Computed values

compound; space group; system; theory; result; expt.
MoTiSe4; Cm, #8; sheet, 3L; HSE06+D3(BJ); computed bandgap energy 0.00 eV; -
Co4Ta2HfGe2Si2; Immm, #71; -; r²SCAN; "average DOS within approximately ±0.4 eV of the Fermi level 0.487 states/eV per atom; enthalpy of mixing ΔH_mix from the Immm end members Ta3Co4Ge2Si2 and Hf3Co4Ge2Si2 -23.37 meV/atom"; -
PtPd3Si4; Pm, #6; -; HISS; V/N 14.6 Å³/atom; -
Cu4LaCa2Si4; Immm, #71; neutral copper-on-silicon antisite (Cu_Si) (3-fold site), 33-site supercell, all Δμ = 0 relative to the elemental phases; SevenNet-l3i5 (machine-learned potential); defect formation enthalpy ΔH_f 1.33 eV; -
Sn2CaO3; Pnma, #62; nitrogen dopant on an oxygen site (N_O) (site 2 of 2), 4.17% N doping; r²SCAN+D3(BJ); "cell parameter a 5.747 Å; b-axis lattice constant 13.92 Å; c lattice constant 5.406 Å; average distance from the impurity site to the 4 nearest atoms 2.244 Å; per-atom volume change ΔV/V_0 0.414 %"; -
BiScO3; Pnma, #62; (100)-oriented surface, thickness t = 11.7 Å; HSE; valence band maximum below the vacuum level 6.12 eV; -
Co3NiB2; Fmm2, #42; -; r²SCAN; "average DOS within approximately ±0.4 eV of the Fermi level 0.731 states/eV per atom; spin polarization near E_F -59.01 %; highest spin moment of any atom 1.379 μB"; -
Nb3B4; Immm; (100) surface, 7.8 Å film; r²SCAN+SOC; WF 3.99 eV; Nb3B4 (Immm): work function 3.89 eV (298 K)